First-principles data

formula & space group & case & method & remark & result \\
\hline
BaSrTiSnO$_{6}$ & No. 216 & - & r²SCAN & - & mass per unit volume 6.185 g/cm3; average nearest-neighbour interatomic distance 2.155 Å; cell length a 8.060 Å; avg. distance from Ba to its 12 NNs 2.850 Å; avg. distance from Sr to its 12 NNs 2.850 Å \\
La$_{3}$In$_{2}$Ge (10$\bar{1}$0) & No. 164 & 4.7 Å thick film & vdW-DF3-opt1 & doubtful: it includes the strain energy of another functional's geometry & specific surface energy 1.02 J/m^2 \\
Co$_{2}$Ag$_{3}$Cu$_{2}$ & No. 8 & neutral v$_{Co}$ (next to 5 Ag, 2 Co and 5 Cu), 35 atoms per supercell, pure elements as reference & MACE-MPA-0 (machine-learned potential) & - & E$_{f}$ -0.25 eV \\
KCuS (001) & No. 62 & 6.2 Å thick film & r²SCAN & - & specific surface energy 0.22 J/m^2 \\
Ta$_{2}$WSe$_{4}$Te$_{2}$ & No. 156 & - & rVV10 & doubtful: the cell's symmetry or starting geometry may have kept it from a lower structure & mean density of states in a window of roughly ±0.4 eV centred on E$_{F}$ 0.610 states/eV per atom \\
PtCu2Al & I-4m2 & neutral Cu-on-Pt antisite, 32-atom cell & HSE & - & mean density of states in a window of roughly ±0.4 eV centred on E$_{F}$ 0.276 states/eV per atom \\
Mg2LaPt2 & I4/mmm & (100) surface, 6.1 Å film & r²SCAN & - & specific surface energy 1.14 J/m^2 \\
HfInSe$_{2}$ & No. 160 & neutral v$_{Se}$ (site 1 of 2), simulation box of 28 atoms & TASK & - & mean density of states in a window of roughly ±0.4 eV centred on E$_{F}$ 0.370 states/eV per atom \\